DFT results

trigonal InAl5N5Sb (P3m1) was studied in HSE12s, where its DOS within ~0.4 eV of EF equals 0.074 states/eV per atom.

Ca2AlGaN2 (P4mm) was studied in r2SCAN (remark: doubtful), where its DOS within ~0.4 eV of EF equals 0.159 states/eV per atom.